With HSE06, we obtain for K2Ti2O5 (space group C2/m) (remark: without LO-TO splitting) a top optical phonon of 931 cm-1.